DFT results

compound	symmetry	method	work function φ [eV]
ordered Hf0.75Zr0.25N(10-12) surface	P63/mmc	GGA-PBEsol	2.95